First-principles data

amorphous HfO2 with 6.7 OH per nm², carrying the product of WCl5 → WCl4* + Cl*, H2 adsorbed, 1.19 nm² cell / r2SCAN+rVV10 (remark: one patch of a glass that a learned potential made) / minimum H(molecule)–W(surface) distance 2.89 Å / adsorbate net charge from Bader analysis 0.01 e
bare W(110), SiH2I2 adsorbed on a full inhibitor layer of aniline (bound by aniline → C6H6N* + ½ H2; 2.7 per nm²), less one molecule per cell,, 1.48 nm² cell / r2SCAN+rVV10 / minimum H(molecule)–W(surface) distance 1.84 Å / minimum Si(molecule)–W(surface) distance 2.44 Å / z(Si, precursor) − z(top heavy atom, undisturbed layer) -0.4 Å / adsorbate net charge from Bader analysis -1.07 e